At the DLPNO-CCSD(T)/CBS//B3LYP-D4 plus ωB97M-V/SMD solvation level, H₃PO₄-promoted Si–N hydrolysis of the silicon nitride model cluster Si(NH₂)₃-NH₂ in water (3 additional explicit H₂O, etchant at 1 mol L⁻¹, associative reaction path) (remark: this method missed its lab check) shows a relative Gibbs energy of TS4 (Si-N bond breaking, 25 °C, separated reactants set to zero) of -31.5 kJ mol⁻¹ and a product-complex free energy at 25 °C, referenced to the free reactants of -123.0 kJ mol⁻¹.
According to LC-ωPBE-D3(BJ)/SMD//B3LYP-D4, the aqueous cleavage of the Si-N bond of SiF3-N(SiH3)2 (a cluster model of silicon nitride) by HO2⁻ (keeping its O-O bond) (3 further explicit waters, etchant at 1 mol/L, associative path) (remark: this method missed its lab check) has a relative Gibbs energy of TS4 (Si-N bond breaking, 25 °C, separated reactants set to zero) of -44.5 kJ mol⁻¹ and a product-complex free energy at 25 °C, referenced to the free reactants of -79.0 kJ mol⁻¹.
According to ωB97M-V/C-PCM//B3LYP-D4, aqueous Si-N scission with the HF/H₃O⁺ pair as the etchant (Si(CH₃)(NH₂)₂-NHSiH₃ cluster for SiCN) (1 M pre-complexed etchant, +3 explicit H2O, associative route) (remark: this method missed its lab check; no saddle was found, so a constrained structure stands in for it) has a relative Gibbs energy of TS4 (Si-N bond breaking, 25 °C, separated reactants set to zero) of -74.7 kJ mol⁻¹.
According to PBE0-D3(BJ)/SMD//B3LYP-D4, the aqueous cleavage of the Si-Ge bond of SiH2(GeH3)-GeH3 (a cluster model of SiGe) by HF2⁻ (3 further explicit waters, etchant at 1 mol/L, associative path) (remark: this method missed its lab check) has a ΔG‡ of TS4 measured from the separated reactants at 25 °C (step with 2 H transfers) of 84.8 kJ mol⁻¹ and a product-complex free energy at 25 °C, referenced to the free reactants of -23.1 kJ mol⁻¹.
At the DLPNO-CCSD(T)/CBS//B3LYP-D4 plus ωB97M-V/SMD solvation level, the aqueous cleavage of the Si-N bond of SiF3-NH2 (a cluster model of silicon nitride) by HF (3 further explicit waters, etchant at 1 mol/L, associative path) (remark: this method missed its lab check) shows a Gibbs energy of the fourth transition state relative to the separated reactants (Si-N breaks and 3 H transfers, 25 °C) of 3.9 kJ/mol and a product-complex free energy at 25 °C, referenced to the free reactants of -92.4 kJ mol⁻¹.
At the ωB97M-V/SMD//B3LYP-D4 level, the aqueous GeF₃-SnH₃ + OH⁻ reaction (Ge–Sn cleavage, GeSn cluster model) (3 additional explicit H₂O, etchant at 1 mol L⁻¹, associative reaction path) (remark: this method missed its lab check) shows a G(TS4) − G(separated reactants) for H transfer at 25 °C of 48.3 kJ mol⁻¹ and a product-complex free energy at 25 °C, referenced to the free reactants of -53.1 kJ mol⁻¹.
According to ωB97M-V/C-PCM//B3LYP-D4, acidic Ge–O hydrolysis (cluster: Ge(OH)₂F-OGe(OH)₃, model for: GeO₂, etchant: aq. H₃O⁺) (3 additional explicit H₂O, etchant at 1 mol L⁻¹, associative reaction path) (remark: this method missed its lab check; probably too high, as the hydronium must stay beside the bond) has a relative Gibbs energy of TS4 (Ge-O bond breaking, 25 °C, separated reactants set to zero) of 61.0 kJ mol⁻¹ and a product-complex free energy at 25 °C, referenced to the free reactants of 56.9 kJ mol⁻¹.
At the LC-ωPBE-D3(BJ)/SMD//B3LYP-D4 level, the Si–Si oxidation reaction between the HO₂⁻ anion and the Si(SiH₃)₂F–SiH₃ molecular cluster model of silicon in water (multistep oxidation in 1 M etchant with 3 extra explicit solvent waters) (remark: this method missed its lab check) shows a Gibbs energy of the fourth transition state relative to the separated reactants (Si-O forms, Si-Si breaks, O-O breaks and H transfer, 25 °C) of 18.6 kJ/mol and a product-complex free energy at 25 °C, referenced to the free reactants of -528.7 kJ mol⁻¹.
At the ωB97M-V/SMD//B3LYP-D4 level, the reaction in water of the HF₂⁻ anion with the silicon nitride model compound Si(NH₂)₃-NHSiH₃ to break the Si–N bond (3 additional explicit H₂O, etchant at 1 mol L⁻¹, associative reaction path) (remark: this method missed its lab check) shows a relative Gibbs energy of TS4 (Si-N bond breaking, 25 °C, separated reactants set to zero) of 12.2 kJ mol⁻¹ and a product-complex free energy at 25 °C, referenced to the free reactants of -29.1 kJ mol⁻¹.
According to ωB97M-V/C-PCM//B3LYP-D4, the aqueous cleavage of the Ge-O bond of GeF3-OGe(OH)3 (a cluster model of GeO2) by H3PO4 (3 further explicit waters, etchant at 1 mol/L, associative path) (remark: this method missed its lab check) has a relative Gibbs energy of TS4 (Ge-O bond breaking, 25 °C, separated reactants set to zero) of -2.5 kJ mol⁻¹ and a product-complex free energy at 25 °C, referenced to the free reactants of -53.9 kJ mol⁻¹.
At the LC-ωPBE-D3(BJ)/SMD//B3LYP-D4 level, the wet-etch step in which H₃PO₄ in water breaks the Si-O bond of the SiO₂ cluster model SiF₃-OSi(OH)₂F (3 additional explicit H₂O, etchant at 1 mol L⁻¹, associative reaction path) (remark: this method missed its lab check) shows a G_rel of TS4 (Si-O scission, H transfer, T = 25 °C, isolated reactants as zero) of 34.8 kJ mol⁻¹ and a product-complex free energy at 25 °C, referenced to the free reactants of 22.9 kJ mol⁻¹.
According to PBE0-D3(BJ)/SMD//B3LYP-D4, the aqueous cleavage of the Si-Si bond of Si(OSiH3)3-SiH3 (a cluster model of silicon under its native oxide) by water (3 additional explicit water molecules, pure water, associative mechanism) (remark: this method missed its lab check; in ωB97M-V/SMD it lies below a neighboring minimum, so is no barrier from that side) has a ΔG‡ of TS4 measured from the separated reactants at 25 °C (step with 2 H transfers) of 74.4 kJ mol⁻¹.
At the ωB97M-V/C-PCM//B3LYP-D4 level, the wet-etch step in which H₃PO₄ in water breaks the Ge-O bond of the GeO₂ cluster model Ge(OH)F₂-OGe(OH)₃ (3 additional explicit H₂O, etchant at 1 mol L⁻¹, associative reaction path) (remark: this method missed its lab check; in ωB97M-V/SMD it lies below a neighboring minimum, so is no barrier from that side) shows a ΔG‡ of TS4 measured from the separated reactants at 25 °C (step with 2 H transfers) of -7.9 kJ mol⁻¹.
According to ωB97M-V/C-PCM//B3LYP-D4, the wet-etch step in which H₃PO₄ in water breaks the Ti-O bond of the TiO₂ cluster model Ti(OH)₃-OTi(OH)₃ (3 additional explicit water molecules, 1 M etchant, pathway in which the metal first binds the incoming group) (remark: this method missed its lab check; in ωB97M-V/SMD it lies below a neighboring minimum, so is no barrier from that side; includes the metal's uptake of water; the metal may hold too few waters; forms with a further bridge, which can be much lower, were left out) has a relative Gibbs energy of TS4 (Ti-O bond breaking, 25 °C, separated reactants set to zero) of 10.9 kJ mol⁻¹.
At the ωB97M-V/C-PCM//B3LYP-D4 level, the aqueous cleavage of the Si-N bond of Si(OH)3-NHCH3 (a cluster model of SiCN) by OH⁻ (3 further explicit waters, etchant at 1 mol/L, associative path) (remark: this method missed its lab check) shows a relative Gibbs energy of TS4 (Si-N bond breaking, 25 °C, separated reactants set to zero) of -11.1 kJ mol⁻¹ and a product-complex free energy at 25 °C, referenced to the free reactants of -52.5 kJ mol⁻¹.
According to LC-ωPBE-D3(BJ)/SMD//B3LYP-D4, the aqueous cleavage of the Hf-N bond of Hf(NH2)3-NHHf(NH2)3 (a cluster model of a nitrogen-rich nitride of Hf) by HF2⁻ (3 further explicit waters, etchant at 1 mol/L, a path on which the metal first binds the new group) (remark: this method missed its lab check; includes the metal's uptake of water; the metal may hold too few waters; forms with a further bridge, which can be much lower, were left out) has a relative Gibbs energy of TS4 (Hf-N bond breaking, 25 °C, separated reactants set to zero) of -388.3 kJ mol⁻¹ and a product-complex free energy at 25 °C, referenced to the free reactants of -434.6 kJ mol⁻¹.
At the PBE0-D3(BJ)/SMD//B3LYP-D4 level, the aqueous cleavage of the Si-N bond of Si(NHSiH3)2F-NHSiH3 (a cluster model of silicon nitride) by HF with H3O⁺ (3 further explicit waters, etchant at 1 mol/L, its parts already together, associative path) (remark: this method missed its lab check; in ωB97M-V/SMD it lies below a neighboring minimum, so is no barrier from that side) shows a G(TS4) − G(separated reactants) for H transfer at 25 °C of -32.7 kJ mol⁻¹.
According to ωB97M-V/C-PCM//B3LYP-D4, the aqueous Si(GeH₃)F₂-GeH₃ + HF₂⁻ reaction (Si–Ge cleavage, SiGe cluster model) (3 additional explicit H₂O, etchant at 1 mol L⁻¹, associative reaction path) (remark: this method missed its lab check) has a G(TS4) − G(separated reactants) for H transfer at 25 °C of 5.8 kJ mol⁻¹ and a product-complex free energy at 25 °C, referenced to the free reactants of -120.9 kJ mol⁻¹.
At the ωB97M-V/SMD//B3LYP-D4 level, NH₃-promoted Si–N hydrolysis of the silicon nitride model cluster Si(NHSiH₃)₂(OH)-NHSiH₃ in water (3 additional explicit H₂O, etchant at 1 mol L⁻¹, associative reaction path) (remark: this method missed its lab check; in ωB97M-V/SMD it lies below a neighboring minimum, so is no barrier from that side) shows a relative Gibbs energy of TS4 (Si-N bond breaking, 25 °C, separated reactants set to zero) of 36.0 kJ mol⁻¹.
At the DLPNO-CCSD(T)/CBS//B3LYP-D4 plus ωB97M-V/SMD solvation level, the aqueous cleavage of the Si-N bond of Si(NH2)F2-NH2 (a cluster model of silicon nitride) by F⁻ (3 further explicit waters, etchant at 1 mol/L, associative path) (remark: this method missed its lab check) shows a G_rel (TS4, Si-F formation, 25 °C, zero at separated reactants) of 33.8 kJ mol⁻¹, a relative Gibbs energy of intermediate 4 (adduct, 25 °C, separated reactants taken as zero) of -8.9 kJ mol⁻¹, a Gibbs energy of the hydrogen-transfer transition state TS5 referenced to infinitely separated reactants at 25 °C of -3.8 kJ mol⁻¹, a ΔG for forming the fifth intermediate, an adduct, from the separate reactants at 25 °C of -12.4 kJ mol⁻¹, a Gibbs energy of the sixth transition state relative to the separated reactants (H transfer, 25 °C) of 5.9 kJ/mol and a G(Int6, adduct) − G(separated reactants) at 25 °C of 3.5 kJ mol⁻¹.
According to ωB97M-V/C-PCM//B3LYP-D4, the aqueous cleavage of the Sn-O bond of Sn(OH)3-OSn(OH)3 (a cluster model of SnO2) by oxalic acid (3 additional explicit water molecules, 1 M etchant, pathway in which the metal first binds the incoming group) (remark: this method missed its lab check; no saddle was found, so a constrained structure stands in for it; includes the metal's uptake of water; the metal may hold too few waters; forms with a further bridge, which can be much lower, were left out) has a relative Gibbs energy of TS4 (Sn-O bond breaking, 25 °C, separated reactants set to zero) of -101.2 kJ mol⁻¹.
At the LC-ωPBE-D3(BJ)/SMD//B3LYP-D4 level, the breaking of the silicon-hydrogen bond in Si(GeH₃)F₂-H (a molecular model of SiGe) by the F⁻ ion in water (3 additional explicit H₂O, etchant at 1 mol L⁻¹, associative reaction path) (remark: this method missed its lab check) shows a Gibbs energy of the fourth transition state relative to the separated reactants (Si-H breaks and 3 H transfers, 25 °C) of 76.2 kJ/mol and a product-complex free energy at 25 °C, referenced to the free reactants of -95.2 kJ mol⁻¹.
According to r²SCAN-D4/SMD//B3LYP-D4, F⁻ attack on SiF₃–OB(OH)₂ with Si–O bond rupture in water (molecular model of borosilicate glass) (3 additional explicit H₂O, etchant at 1 mol L⁻¹, associative reaction path) (remark: this method missed its lab check) has a relative Gibbs energy of TS4 (Si-O bond breaking, 25 °C, separated reactants set to zero) of -22.3 kJ mol⁻¹ and a product-complex free energy at 25 °C, referenced to the free reactants of -44.0 kJ mol⁻¹.
At the LC-ωPBE-D3(BJ)/SMD//B3LYP-D4 level, the aqueous cleavage of the Si-O bond of Si(OH)F2-OSiH3 (a cluster model of SiO2) by water (helped by acetic acid) (3 additional explicit H₂O, etchant at 1 mol L⁻¹, associative reaction path) (remark: this method missed its lab check; in ωB97M-V/SMD it lies below a neighboring minimum, so is no barrier from that side) shows a relative Gibbs energy of TS4 (Si-O bond breaking, 25 °C, separated reactants set to zero) of 38.3 kJ mol⁻¹.
According to ωB97M-V/C-PCM//B3LYP-D4, HF/HCl-induced Si–O scission in SiF₃-OSi(OH)₃ (a cluster mimicking SiO₂) in aqueous medium (1 M pre-complexed etchant, +3 explicit H2O, associative route) (remark: this method missed its lab check) has a relative Gibbs energy of TS4 (Si-O bond breaking, 25 °C, separated reactants set to zero) of 31.1 kJ mol⁻¹ and a product-complex free energy at 25 °C, referenced to the free reactants of 27.9 kJ mol⁻¹.
According to LC-ωPBE-D3(BJ)/SMD//B3LYP-D4, H₂SO₄-assisted hydrolysis of the Si–O bond in the SiO₂ cluster model SiF₃-OSiH₃ in aqueous solution (1 M pre-complexed etchant, +3 explicit H2O, associative route) (remark: this method missed its lab check; no saddle was found, so a constrained structure stands in for it) has a relative Gibbs energy of TS4 (Si-O bond breaking, 25 °C, separated reactants set to zero) of 47.0 kJ mol⁻¹.
According to PBE0-D3(BJ)/SMD//B3LYP-D4, Si-Si scission by HF₂⁻(aq) (Si model cluster: SiH₂(OH)-SiF₃) (3 additional explicit H₂O, etchant at 1 mol L⁻¹, associative reaction path) (remark: this method missed its lab check; in ωB97M-V/SMD it lies below a neighboring minimum, so is no barrier from that side) has a G(TS4) − G(separated reactants) for H transfer at 25 °C of -3.9 kJ mol⁻¹.
At the ωB97M-V/SMD//B3LYP-D4 level, acid hydrolysis of the Si–N bond in the silicon nitride cluster model Si(NH₂)₃-NHSiF₃ by H₃O⁺ in aqueous solution (3 additional explicit H₂O, etchant at 1 mol L⁻¹, associative reaction path) (remark: this method missed its lab check) shows a ΔG‡ of TS4 measured from the separated reactants at 25 °C (step with 3 H transfers) of -20.1 kJ mol⁻¹, a relative Gibbs energy of intermediate 4 (adduct, 25 °C, separated reactants taken as zero) of -105.9 kJ mol⁻¹, a Gibbs energy of the fifth transition state relative to the separated reactants (Si-N breaks and H transfer, 25 °C) of 3.9 kJ/mol and a product-complex free energy at 25 °C, referenced to the free reactants of -102.4 kJ mol⁻¹.
According to r²SCAN-D4/SMD//B3LYP-D4, the aqueous cleavage of the Zr-O bond of Zr(OH)3-OZr(OH)3 (a cluster model of ZrO2) by H3PO4 (3 further explicit waters, etchant at 1 mol/L, a path on which the metal first binds the new group) (remark: this method missed its lab check; no saddle was found, so a constrained structure stands in for it; includes the metal's uptake of water; the metal may hold too few waters; forms with a further bridge, which can be much lower, were left out) has a relative Gibbs energy of TS4 (Zr-O bond breaking, 25 °C, separated reactants set to zero) of -70.1 kJ mol⁻¹.
At the DLPNO-CCSD(T)/CBS//B3LYP-D4 plus ωB97M-V/SMD solvation level, NH₃-induced Si–F bond rupture in SiF₃-F in aqueous media (3 additional explicit H₂O, etchant at 1 mol L⁻¹, associative reaction path) (remark: this method missed its lab check) shows a Gibbs energy of the fourth transition state relative to the separated reactants (Si-F breaks and 3 H transfers, 25 °C) of 27.2 kJ/mol and a product-complex free energy at 25 °C, referenced to the free reactants of 0.1 kJ mol⁻¹.
According to ωB97M-V/C-PCM//B3LYP-D4, the acid hydrolysis of the Si-O bond in the silicon oxynitride cluster model Si(NHSiH₃)(OSiH₃)(OH)-OSiH₃ by aqueous H₃O⁺ (3 additional explicit H₂O, etchant at 1 mol L⁻¹, associative reaction path) (remark: this method missed its lab check) has a relative Gibbs energy of TS4 (Si-O bond breaking, 25 °C, separated reactants set to zero) of 48.5 kJ mol⁻¹ and a product-complex free energy at 25 °C, referenced to the free reactants of 41.6 kJ mol⁻¹.